Simulation summary

compound, symmetry, method, N(EF) including spin-orbit coupling [per eV per atom]
tetragonal Hf9InSn2, "P4/mmm, #123", r2SCAN meta-GGA, 0.61